## breakdown of CHCHC already adsorbed on iridium (100) into CHC* and CH*
rev-vdW-DF2 results
C-C distance in the transition state (breaking bond): 1.99 Å
magnitude of the transition state's imaginary frequency (rigid slab): 399 cm-1
net Bader charge on the adsorbate in the transition state: -0.59 e
zero-point correction to the forward barrier: -0.09 eV

## carbon-depositing step CCCHCHCC* → CCHCHCC* + C* on the (100) face of rhodium
rev-vdW-DF2 results
C-C distance in the transition state (breaking bond): 1.92 Å
magnitude of the transition state's imaginary frequency (rigid slab): 358 cm-1
net Bader charge on the adsorbate in the transition state: -1.02 e
zero-point correction to the forward barrier: -0.08 eV